Relaxed structures from a DFT study of interstitial O near the interface of amorphous Al2O3 on amorphous InGaZn4O7

They can include metastable forms and reference structures, such as a clean host or a free molecule. Learned potentials proposed many of the starting structures, and made any amorphous part.

A periodic cell (Al52Ga11In11O156Zn44), relaxed in r2SCAN:
274
Lattice="11 0 0 0 11 0 0 0 25.5228" pbc="T T T"
O 2.177 0.322 0.008
Al 3.62 1.35 0.062
Zn 3.563 4.391 0.06
Zn 0.548 1.319 0.223
O 5.517 3.891 0.183
O 8.559 7.752 0.178
Al 10.682 4.571 0.358
Zn 2.244 6.973 0.396
Zn 10.513 7.904 0.447
Zn 5.085 8.639 0.387
Ga 6.647 0.505 0.518
O 7.006 9.735 0.587
In 7.561 5.813 0.673
O 3.207 8.843 0.804
Zn 8.614 2.316 1.438
O 6.006 7.196 1.434
O 2.987 5.597 1.453
O 3.949 1.88 1.716
O 10.414 1.557 1.845
O 6.866 1.376 2.127
O 7.746 3.987 2.084
O 10.844 4.472 2.147
O 0.863 7.605 2.083
In 7.737 8.45 2.128
In 5.684 3.196 2.292
Zn 4.458 6.518 2.391
Zn 1.341 5.703 2.585
O 8.695 6.603 2.569
Zn 2.35 8.898 2.645
Zn 10.721 10.894 2.81
O 9.528 9.368 2.951
O 1.667 10.681 3.036
Ga 3.038 0.954 3.059
Zn 0.326 2.781 3.17
O 4.869 4.88 3.343
Zn 10.47 7.682 3.527
O 3.786 7.903 3.628
In 8.928 4.829 3.657
O 6.936 9.572 3.664
Zn 6.315 0.599 3.832
O 2.152 2.441 3.803
O 4.407 10.973 3.794
O 5.434 2.494 4.417
O 1.939 5.47 4.446
Zn 5.225 8.982 4.451
Ga 8.645 10.019 4.601
O 10.187 3.371 4.709
In 3.41 3.855 4.683
O 10.277 0.166 4.791
Zn 5.715 5.791 4.849
O 0.915 8.367 4.823
O 9.939 6.304 5.053
Zn 2.594 7.302 5.084
O 7.655 0.439 5.348
O 7.54 5.039 5.284
Zn 1.017 10.318 5.252
O 6.341 7.415 5.595
Zn 4.34 0.629 5.651
In 0.366 4.838 5.751
O 8.921 8.646 5.793
Zn 9.433 1.604 5.877
Ga 8.114 6.881 5.947
O 2.486 0.306 6.122
O 4.643 4.68 6.107
In 6.442 3.278 6.179
O 4.983 9.796 6.213
O 1.852 3.611 6.632
In 10.748 7.965 6.599
O 3.28 7.726 6.828
Zn 6.628 10.793 6.891
Zn 1.537 1.678 6.974
O 5.436 1.479 7.064
O 8.204 2.501 7.107
Zn 5.389 8.178 7.266
O 0.833 9.549 7.336
Zn 2.947 9.651 7.311
O 0.578 6.186 7.425
O 10.717 1.534 7.526
O 8.722 6.927 7.76
Zn 4.681 5.138 7.989
O 6.237 4.037 8.237
Zn 2.358 6.81 8.213
O 6.698 9.578 8.378
Zn 9.713 2.899 8.498
Ga 1.984 3.848 8.498
Zn 0.051 10.856 8.514
Zn 4.247 1.205 8.567
O 5.578 6.77 8.567
Zn 7.001 2.32 8.729
O 2.567 2.124 8.843
Zn 7.28 5.636 8.891
Zn 10.223 5.772 8.913
O 3.854 10.33 8.937
O 3.111 5.131 9.126
In 8.285 8.545 9.236
O 8.808 4.49 9.304
O 0.396 4.007 9.375
O 9.535 10.171 9.562
O 2.349 7.691 9.864
O 5.702 1.405 9.951
O 8.543 2.066 10.041
Zn 5.668 10.237 10.081
O 1.111 10.963 10.133
O 10.406 7.183 10.225
Zn 5.483 7.311 10.418
O 7.495 7.052 10.455
In 2.781 9.59 10.636
Ga 8.585 0.369 10.721
In 2.085 1.678 10.904
Ga 8.458 3.727 11.062
Ga 1.04 7.249 11.05
O 7.319 10.143 11.132
Ga 5.434 2.661 11.248
Zn 3.433 5.117 11.219
O 6.65 4.045 11.293
Zn 0.399 4.396 11.322
O 4.722 8.885 11.27
Zn 10.773 9.989 11.335
O 3.691 3.171 11.43
Zn 8.976 6.985 11.746
O 9.624 4.989 11.806
O 4.894 6.157 11.946
O 3.038 0.187 11.96
O 1.67 5.75 12.031
O 1.148 8.804 12.012
O 9.761 0.444 12.118
O 0.745 2.683 12.131
O 9.384 8.696 12.617
Zn 6.478 5.415 12.748
O 8.555 2.731 12.856
O 5.561 0.554 12.977
Zn 4.676 7.86 13.002
Zn 7.701 9.632 12.974
O 5.851 1.983 13.061
Ga 10.242 1.966 13.08
Al 3.85 0.306 13.465
O 8.03 6.264 13.609
Zn 10.989 8.609 13.657
Zn 9.682 5.268 13.763
O 2.957 7.457 13.871
Al 1.942 6.011 13.983
Zn 1.624 2.667 14.14
Zn 4.374 3.228 14.091
O 6.322 8.324 14.075
Ga 7.326 2.666 14.19
O 2.771 4.403 14.193
O 0.168 6.685 14.171
O 3.27 1.65 14.334
O 6.247 4.185 14.344
O 0.266 1.199 14.351
O 10.569 3.732 14.395
O 4.126 9.839 14.441
O 7.316 10.536 14.664
O 1.223 9.56 14.865
Al 7.579 7.351 14.963
Al 2.804 8.772 15.011
Al 5.788 9.781 15.229
Al 0.406 10.987 15.546
O 7.86 1.902 15.775
O 9.071 7.844 15.835
O 1.717 5.929 15.905
Al 8.172 0.184 15.996
O 4.335 5.734 16.019
Al 0.119 6.731 16.001
O 9.764 10.446 16.006
O 4.638 3.284 16.149
Al 10.8 3.814 16.115
Al 2.953 4.475 16.119
Al 5.894 4.825 16.068
O 1.526 3.247 16.239
O 6.85 6.4 16.246
O 5.353 0.186 16.526
O 10.069 5.43 16.571
O 3.141 8.296 16.655
O 6.301 8.892 16.699
O 0.969 0.537 17.035
O 7.398 4.164 16.97
Al 9.751 8.972 16.985
Al 4.863 1.803 17.084
O 0.325 8.152 17.1
O 9.889 2.886 17.242
Al 1.649 2.006 17.514
Al 7.989 2.56 17.54
Al 8.532 5.394 17.53
Al 3.548 6.507 17.458
O 7.74 10.998 17.73
Al 6.429 7.474 17.814
O 3.316 1.551 17.934
O 3.06 4.741 17.916
Al 1.89 8.598 17.904
Al 6.074 10.246 17.96
O 6.188 2.338 18.206
O 5.053 6.543 18.466
O 7.791 6.615 18.589
O 2.434 7.156 18.685
O 9.484 9.425 18.684
O 2.227 10.027 18.84
O 1.115 2.938 18.916
O 8.809 1.897 19.084
Al 10.22 3.078 19.095
O 9.167 4.57 19.083
O 5.993 8.828 19.094
Al 8.941 0.134 19.243
Al 3.331 0.345 19.238
O 5.09 0.131 19.312
Al 2.508 4.18 19.471
Al 5.746 3.094 19.721
O 3.946 3.116 20.1
O 6.468 4.683 20.071
O 1.144 5.276 20.095
Al 5.206 5.922 20.114
O 0.741 8.408 20.135
Al 10.01 8.494 20.074
Al 8.2 5.616 20.16
O 10.682 0.248 20.269
Al 2.038 6.938 20.378
Al 1.19 10.144 20.427
O 9.364 6.976 20.484
Al 5.047 8.642 20.585
O 7.759 10.812 20.566
O 3.58 5.579 20.667
Al 6.101 0.34 20.843
O 2.457 0.424 20.79
O 10.542 3.022 20.939
O 3.317 8.334 21.006
O 5.899 2.059 21.147
O 5.863 7.159 21.212
Al 0.581 4.343 21.445
Al 10.745 1.424 21.674
O 9.523 9.182 21.653
O 5.303 9.993 21.668
Al 4.248 2.633 21.849
O 8.374 5.541 22.038
O 2.201 3.744 22.068
O 1.835 6.635 22.169
Al 9.034 7.289 22.205
Al 8.405 10.482 22.237
O 0.961 10.057 22.362
O 9.237 1.127 22.532
Al 3.293 5.327 22.535
Al 2.356 0.314 22.586
O 3.963 1.147 22.779
O 4.721 4.078 22.824
Al 2.982 8.069 22.778
O 1.067 1.605 22.944
O 6.845 0.315 23.026
O 10.79 4.797 22.981
O 7.638 7.935 23.02
Al 5.979 7.216 23.103
O 4.215 6.822 23.188
O 10.442 7.488 23.291
O 7.552 3.371 23.409
Al 8.954 4.573 23.355
Al 10.623 9.306 23.384
Al 5.076 10.574 23.396
O 3.261 9.848 23.508
Al 7.907 1.654 23.569
Al 0.822 6.349 23.682
Al 1.647 3.251 23.794
O 8.972 9.945 23.904
Al 6.041 4.209 24.014
O 2.278 5.083 24.109
O 5.757 8.866 24.105
O 6.544 5.872 24.22
O 1.942 7.864 24.251
Al 7.704 8.892 24.565
O 3.031 2.735 24.769
Al 2.124 9.572 25.033
O 5.048 0.416 25.1
O 0.398 3.148 25.125
O 9.071 4.721 25.14
O 0.3 9.543 25.097
O 8.027 1.477 25.296
O 0.338 6.139 25.443

A periodic cell (Al52Ga11In11O156Zn44, charge +2), relaxed in r2SCAN:
274
Lattice="11 0 0 0 11 0 0 0 25.5228" pbc="T T T"
O 2.186 0.315 0.033
Al 3.625 1.351 0.049
Zn 3.574 4.39 0.045
Zn 0.557 1.329 0.166
O 5.524 3.898 0.167
O 8.568 7.755 0.182
Zn 2.293 6.927 0.321
Al 10.687 4.586 0.365
Zn 10.533 7.908 0.433
Zn 5.099 8.647 0.379
Ga 6.66 0.508 0.486
O 7.01 9.736 0.584
In 7.565 5.83 0.651
O 3.216 8.822 0.791
Zn 8.628 2.323 1.396
O 6.026 7.213 1.449
O 3.007 5.602 1.452
O 3.968 1.873 1.711
O 10.434 1.57 1.822
O 6.879 1.381 2.091
O 7.782 4.008 2.058
O 0.876 7.609 2.123
In 7.759 8.467 2.117
In 5.727 3.22 2.24
O 10.858 4.48 2.168
Zn 4.468 6.537 2.38
Zn 1.368 5.719 2.583
O 8.715 6.635 2.614
Zn 2.382 8.872 2.608
Zn 10.71 10.898 2.732
Ga 3.055 0.958 3.032
O 9.557 9.372 2.952
O 1.682 10.667 3.04
Zn 0.334 2.77 3.167
O 4.888 4.894 3.319
Zn 10.472 7.662 3.522
In 8.963 4.825 3.637
O 3.83 7.926 3.656
O 6.971 9.623 3.662
Zn 6.29 0.643 3.797
O 2.161 2.41 3.834
O 4.387 10.989 3.866
O 5.526 2.535 4.333
O 1.99 5.472 4.458
Zn 5.319 8.947 4.454
In 3.456 3.839 4.632
Ga 8.685 10.027 4.588
O 10.196 3.341 4.736
O 10.314 0.172 4.778
Zn 5.754 5.772 4.811
O 0.965 8.383 4.889
Zn 1.076 10.338 5.042
O 9.99 6.291 5.056
Zn 2.643 7.311 5.098
O 7.74 0.539 5.245
O 7.576 5.03 5.28
O 6.353 7.386 5.598
Zn 4.197 0.439 5.733
In 0.414 4.812 5.738
O 8.942 8.632 5.775
Zn 9.451 1.613 5.873
Ga 8.146 6.865 5.926
In 6.435 3.274 6.136
O 4.655 4.675 6.083
O 5.238 9.806 6.232
O 2.366 0.135 6.256
In 10.771 7.939 6.587
O 1.838 3.543 6.66
Zn 6.653 0.109 6.771
O 3.337 7.79 6.873
Zn 1.505 1.636 7.016
O 5.237 1.566 6.954
O 8.114 2.388 7.153
Zn 5.36 8.169 7.243
O 0.645 6.154 7.418
Zn 2.69 9.575 7.541
O 10.674 1.458 7.581
O 8.803 6.815 7.736
O 0.735 9.332 7.733
Zn 4.688 5.117 7.961
O 6.28 4.075 8.191
Zn 2.37 6.796 8.23
O 6.993 9.066 8.29
Ga 1.998 3.819 8.514
O 5.613 6.747 8.524
Zn 4.226 1.193 8.562
Zn 9.711 2.82 8.572
O 6.855 10.443 8.59
Zn 0.03 10.85 8.67
Zn 6.999 2.398 8.828
O 2.542 2.092 8.894
Zn 7.332 5.614 8.875
Zn 10.299 5.641 8.887
O 3.88 10.289 8.95
O 3.138 5.116 9.107
O 8.81 4.428 9.342
In 8.715 8.293 9.345
O 0.416 3.993 9.413
O 9.53 10.134 9.759
O 5.647 1.491 9.938
O 2.388 7.692 9.887
O 8.545 2.023 10.087
O 10.404 7.115 10.202
Zn 5.564 10.405 10.305
O 1.18 10.988 10.286
Zn 5.563 7.299 10.396
O 7.545 6.974 10.463
In 2.817 9.585 10.714
Ga 8.509 0.347 10.822
In 2.174 1.713 11.003
Ga 1.044 7.262 11.041
Ga 8.426 3.67 11.136
Zn 3.444 5.157 11.215
O 6.605 3.948 11.329
O 4.768 8.839 11.253
Ga 5.388 2.551 11.412
Zn 0.412 4.38 11.382
O 7.129 10.364 11.414
O 3.678 3.233 11.507
Zn 10.811 10.072 11.479
O 3.57 0.304 11.767
O 9.614 4.932 11.857
O 4.938 6.165 11.927
Zn 8.921 6.873 11.867
O 1.67 5.778 12.027
O 1.159 8.81 12.028
O 0.698 2.641 12.147
O 9.699 0.419 12.225
O 9.38 8.625 12.625
Zn 6.443 5.31 12.788
O 8.439 2.666 12.885
Zn 4.741 7.839 13.009
O 5.633 1.647 13.115
Ga 10.162 1.985 13.149
Zn 7.753 9.584 13.067
Al 4.142 0.526 13.406
O 7.995 6.207 13.642
Zn 10.983 8.564 13.698
Zn 9.657 5.234 13.836
O 2.995 7.524 13.86
Al 1.978 6.068 14.026
Ga 7.1 2.43 14.124
Zn 4.292 3.263 14.084
O 6.346 8.321 14.11
O 3.172 1.658 14.229
Zn 1.551 2.683 14.154
O 2.7 4.424 14.213
O 0.186 6.654 14.206
O 6.164 4.079 14.334
O 4.225 9.976 14.327
O 0.223 1.194 14.372
O 10.519 3.673 14.405
O 7.193 10.654 14.608
O 1.226 9.595 14.825
Al 2.853 8.904 14.942
Al 7.564 7.31 14.997
Al 5.783 9.766 15.273
Al 0.359 10.971 15.545
O 7.802 1.899 15.756
O 9.071 7.797 15.834
O 9.701 10.404 15.942
Al 8.125 0.189 15.978
O 4.32 5.686 16.008
O 1.777 5.998 15.961
Al 0.14 6.716 16.045
O 4.566 3.238 16.149
Al 10.747 3.753 16.132
Al 2.924 4.445 16.139
Al 5.883 4.774 16.068
O 6.778 6.379 16.233
O 1.483 3.238 16.255
O 5.314 0.153 16.558
O 10.084 5.395 16.573
O 3.182 8.399 16.588
O 6.415 8.91 16.702
O 0.891 0.531 17.049
O 7.389 4.152 16.982
Al 9.72 8.958 16.979
Al 4.824 1.78 17.113
O 0.324 8.189 17.07
O 9.841 2.84 17.262
Al 3.516 6.501 17.419
Al 1.608 1.991 17.543
Al 7.944 2.518 17.541
Al 8.548 5.352 17.56
O 7.735 0.055 17.726
Al 6.42 7.461 17.806
Al 1.914 8.648 17.837
O 3.273 1.529 17.942
O 3.038 4.736 17.924
Al 6.087 10.256 17.99
O 6.149 2.341 18.201
O 5.028 6.537 18.435
O 7.789 6.604 18.563
O 2.423 7.198 18.634
O 9.461 9.437 18.67
O 2.206 10.048 18.827
O 1.085 2.941 18.93
O 8.761 1.917 19.13
Al 10.187 3.07 19.127
O 9.175 4.579 19.105
O 5.958 8.818 19.071
O 5.091 0.141 19.331
Al 8.937 0.153 19.256
Al 3.33 0.342 19.26
Al 2.503 4.187 19.497
Al 5.743 3.099 19.726
O 3.939 3.111 20.102
O 6.459 4.694 20.061
O 1.131 5.296 20.077
Al 5.191 5.929 20.091
O 0.723 8.415 20.137
Al 9.993 8.507 20.065
Al 8.183 5.625 20.166
O 10.671 0.261 20.261
Al 2.015 6.964 20.342
Al 1.174 10.147 20.425
O 9.333 6.995 20.473
O 3.565 5.582 20.641
Al 5.03 8.647 20.576
O 7.747 10.795 20.561
O 2.443 0.422 20.794
Al 6.102 0.349 20.876
O 10.532 3.034 20.96
O 3.297 8.345 20.981
O 5.903 2.074 21.156
O 5.851 7.163 21.193
Al 0.567 4.369 21.436
Al 10.744 1.429 21.68
O 9.524 9.189 21.652
O 5.288 9.987 21.668
Al 4.253 2.637 21.851
O 8.373 5.551 22.038
O 2.185 3.766 22.06
O 1.825 6.644 22.151
Al 9.028 7.301 22.198
Al 8.401 10.48 22.233
O 0.949 10.07 22.364
O 9.23 1.125 22.52
Al 3.284 5.344 22.516
Al 2.35 0.32 22.587
O 3.957 1.153 22.779
O 4.712 4.091 22.818
Al 2.965 8.081 22.755
O 6.833 0.326 23
O 1.064 1.613 22.96
O 10.792 4.818 22.982
O 7.63 7.944 23.01
Al 5.969 7.23 23.086
O 4.204 6.841 23.169
O 10.428 7.498 23.299
O 7.555 3.387 23.402
Al 8.962 4.582 23.35
Al 10.615 9.317 23.382
Al 5.066 10.571 23.392
Al 7.899 1.667 23.54
O 3.252 9.854 23.505
Al 0.808 6.361 23.666
Al 1.644 3.269 23.785
O 8.965 9.952 23.905
Al 6.043 4.226 23.993
O 2.286 5.103 24.108
O 5.756 8.875 24.102
O 6.529 5.891 24.218
O 1.928 7.876 24.235
Al 7.704 8.891 24.558
O 3.02 2.738 24.771
Al 2.124 9.572 25.029
O 5.051 0.415 25.091
O 0.399 3.169 25.124
O 9.08 4.739 25.138
O 0.298 9.556 25.104
O 8.038 1.481 25.266
O 0.354 6.152 25.452

A periodic cell (Al52Ga11In11O156Zn44), relaxed in r2SCAN:
274
Lattice="11 0 0 0 11 0 0 0 25.5228" pbc="T T T"
Zn 3.558 4.403 0.045
Al 3.611 1.351 0.054
Zn 0.544 1.332 0.194
O 5.512 3.901 0.167
O 8.556 7.748 0.162
Al 10.677 4.582 0.362
Zn 2.23 6.973 0.39
Zn 5.085 8.638 0.378
Ga 6.644 0.504 0.486
Zn 10.509 7.907 0.452
O 7.002 9.734 0.568
In 7.557 5.814 0.664
O 3.206 8.846 0.795
Zn 8.611 2.303 1.423
O 2.993 5.608 1.443
O 6.008 7.201 1.423
O 3.948 1.865 1.711
O 10.423 1.562 1.83
O 6.848 1.385 2.082
O 7.769 3.987 2.068
O 0.889 7.6 2.105
In 7.751 8.45 2.105
O 10.859 4.474 2.154
In 5.699 3.221 2.261
Zn 4.455 6.543 2.387
Zn 1.368 5.697 2.603
O 8.695 6.601 2.56
Zn 2.386 8.893 2.641
Zn 10.741 10.896 2.775
O 9.562 9.364 2.908
O 1.687 10.672 3.045
Ga 3.053 0.958 3.065
Zn 0.341 2.771 3.166
O 4.872 4.904 3.314
Zn 10.49 7.685 3.537
In 8.957 4.823 3.643
O 6.96 9.588 3.623
O 3.823 7.928 3.652
Zn 6.263 0.643 3.791
O 2.16 2.427 3.825
O 4.386 10.978 3.86
O 5.467 2.559 4.353
O 1.991 5.46 4.458
Zn 5.329 8.934 4.476
Ga 8.666 10.04 4.541
O 10.21 3.353 4.717
In 3.467 3.821 4.677
O 10.323 0.153 4.775
Zn 5.746 5.762 4.813
O 0.939 8.362 4.87
O 9.989 6.284 5.025
O 7.745 0.575 5.125
Zn 2.627 7.304 5.097
Zn 1.039 10.306 5.177
O 7.577 5.034 5.28
O 6.343 7.382 5.575
Zn 4.253 0.427 5.749
In 0.415 4.812 5.745
O 8.923 8.633 5.713
Zn 9.463 1.62 5.841
Ga 8.122 6.878 5.91
O 4.661 4.7 6.105
O 2.411 0.173 6.242
In 6.436 3.276 6.177
O 5.308 9.815 6.236
In 10.728 7.924 6.597
Zn 6.743 0.076 6.718
O 1.863 3.559 6.659
O 3.298 7.791 6.847
Zn 1.534 1.641 7.047
O 5.292 1.552 6.974
O 8.156 2.409 7.105
Zn 5.352 8.181 7.252
O 0.63 6.152 7.416
O 0.705 9.451 7.538
Zn 2.694 9.578 7.534
O 10.703 1.483 7.584
O 8.825 6.895 7.705
Zn 4.726 5.128 7.996
O 6.265 4.003 8.242
Zn 2.388 6.786 8.212
O 7.46 10.754 8.443
Zn 9.654 2.834 8.504
Ga 2.02 3.836 8.519
O 5.638 6.784 8.54
Zn 4.245 1.151 8.557
O 6.837 9.412 8.741
Zn 0.015 10.856 8.656
Zn 6.966 2.233 8.775
O 2.584 2.115 8.89
Zn 7.302 5.572 8.902
Zn 10.307 5.662 8.915
O 3.875 10.266 8.931
O 3.152 5.138 9.127
O 8.832 4.446 9.322
In 8.599 8.332 9.315
O 0.45 4.019 9.425
O 2.304 7.753 9.825
O 9.632 10.044 9.818
O 5.623 1.396 9.971
O 8.56 2.026 10.062
O 10.38 7.125 10.224
Zn 5.644 10.286 10.253
O 1.2 10.994 10.25
Zn 5.556 7.29 10.412
O 7.535 6.959 10.48
Ga 8.536 0.317 10.731
In 2.839 9.6 10.706
In 2.173 1.714 10.983
Ga 1.032 7.277 11.032
Ga 8.435 3.653 11.097
Zn 3.453 5.135 11.225
O 6.614 3.909 11.337
O 4.739 8.812 11.282
Ga 5.401 2.502 11.401
Zn 0.421 4.386 11.38
O 7.157 10.414 11.438
O 3.696 3.214 11.537
Zn 10.853 10.074 11.474
O 3.499 0.305 11.823
O 9.613 4.916 11.845
Zn 8.946 6.885 11.841
O 4.939 6.135 11.949
O 1.68 5.794 12.027
O 1.179 8.806 12.046
O 9.715 0.421 12.173
O 0.714 2.646 12.154
O 9.376 8.597 12.692
Zn 6.463 5.289 12.77
O 8.452 2.668 12.898
Zn 4.741 7.818 13.014
O 5.62 1.643 13.14
Ga 10.165 1.959 13.114
Zn 7.788 9.62 13.057
Al 4.117 0.534 13.432
O 7.998 6.193 13.642
Zn 0.001 8.566 13.7
Zn 9.657 5.227 13.812
O 2.998 7.526 13.88
Al 1.985 6.072 14.024
Ga 7.104 2.425 14.117
Zn 1.546 2.685 14.146
Zn 4.29 3.265 14.052
O 6.337 8.309 14.126
O 2.706 4.432 14.222
O 0.203 6.652 14.226
O 3.171 1.662 14.29
O 6.171 4.074 14.336
O 4.222 9.981 14.345
O 0.195 1.21 14.386
O 10.544 3.701 14.407
O 7.2 10.639 14.623
O 1.229 9.606 14.836
Al 2.854 8.913 14.945
Al 7.574 7.305 14.981
Al 5.784 9.75 15.262
Al 0.361 10.986 15.55
O 7.792 1.893 15.767
O 9.055 7.808 15.852
Al 8.124 0.187 15.987
O 4.337 5.696 16.007
O 1.804 6.008 15.989
O 9.704 10.414 15.96
O 4.572 3.245 16.15
Al 10.751 3.765 16.129
Al 2.948 4.438 16.141
Al 5.883 4.774 16.057
Al 0.163 6.709 16.055
O 6.825 6.368 16.25
O 1.486 3.249 16.263
O 5.313 0.157 16.561
O 10.086 5.407 16.59
O 3.183 8.412 16.594
O 6.373 8.902 16.713
O 7.379 4.148 16.986
Al 9.726 8.961 16.978
O 0.902 0.525 17.054
Al 4.821 1.783 17.102
O 0.327 8.188 17.078
O 9.841 2.846 17.254
Al 3.501 6.492 17.409
Al 1.605 1.99 17.533
Al 7.945 2.527 17.535
Al 8.517 5.38 17.534
O 7.728 0.029 17.733
Al 6.411 7.462 17.808
Al 1.919 8.653 17.835
O 3.273 1.535 17.945
O 3.055 4.728 17.93
Al 6.071 10.251 17.985
O 6.147 2.331 18.205
O 5.014 6.553 18.439
O 7.771 6.608 18.585
O 2.416 7.199 18.634
O 9.466 9.431 18.674
O 2.21 10.037 18.846
O 1.08 2.934 18.929
O 8.764 1.908 19.116
Al 10.181 3.075 19.11
O 9.157 4.578 19.089
O 5.967 8.823 19.086
Al 8.929 0.144 19.248
O 5.078 0.135 19.335
Al 3.319 0.346 19.259
Al 2.493 4.18 19.482
Al 5.729 3.094 19.721
O 3.928 3.104 20.106
O 6.444 4.687 20.059
O 1.125 5.293 20.075
Al 5.181 5.928 20.084
Al 9.995 8.499 20.066
Al 8.178 5.621 20.157
O 0.722 8.41 20.154
O 10.667 0.256 20.265
Al 2.016 6.96 20.341
Al 1.173 10.143 20.428
O 9.343 6.983 20.474
O 3.559 5.58 20.644
Al 5.027 8.643 20.578
O 7.743 10.8 20.562
O 2.436 0.425 20.799
Al 6.094 0.344 20.867
O 10.519 3.035 20.951
O 3.298 8.338 20.989
O 5.895 2.069 21.153
O 5.844 7.156 21.194
Al 0.559 4.365 21.433
O 9.514 9.184 21.646
Al 10.735 1.432 21.673
O 5.287 9.986 21.669
Al 4.245 2.631 21.85
O 8.361 5.547 22.032
O 2.176 3.76 22.054
O 1.822 6.641 22.151
Al 9.023 7.295 22.195
Al 8.397 10.479 22.23
O 0.941 10.068 22.37
O 9.225 1.126 22.52
Al 3.275 5.335 22.515
Al 2.339 0.319 22.592
O 3.95 1.149 22.778
O 4.704 4.083 22.817
Al 2.964 8.069 22.762
O 1.054 1.616 22.948
O 6.829 0.321 23.006
O 10.778 4.814 22.975
O 7.623 7.943 23.001
Al 5.965 7.219 23.084
O 4.202 6.826 23.17
Al 8.948 4.582 23.349
O 10.428 7.493 23.287
O 7.544 3.38 23.399
Al 10.61 9.309 23.384
Al 5.058 10.566 23.392
Al 7.895 1.661 23.548
O 3.247 9.846 23.499
Al 0.81 6.357 23.673
Al 1.637 3.266 23.784
O 8.96 9.947 23.899
Al 6.032 4.22 23.997
O 2.268 5.091 24.099
O 5.744 8.866 24.094
O 6.534 5.881 24.207
O 1.932 7.865 24.242
Al 7.693 8.889 24.552
O 3.018 2.741 24.768
Al 2.115 9.57 25.025
O 5.036 0.414 25.086
O 0.39 3.165 25.118
O 9.069 4.729 25.134
O 0.29 9.54 25.101
O 8.032 1.474 25.272
O 0.332 6.15 25.443
O 2.167 0.322 25.514
